Calculated properties

rutile (titania), Ti-site Os (Os(Ti)), charge -1, spin 1/2, about C2h symmetry, nucleus: Ti with 6 O at 1.93 to 2.03 Å, 3.58 Å from the atom with the most spin, mean of 4 alike by HSE06 (remark: hardly checked against measurements for such a metal) -> principal ⁴⁷Ti hyperfine value (smallest in size) 0.03 MHz, principal ⁴⁷Ti hyperfine value (middle in size) 0.38 MHz, principal ⁴⁷Ti hyperfine value (largest in size) 0.96 MHz, core-polarization part of the isotropic ⁴⁷Ti hyperfine coupling 0.64 MHz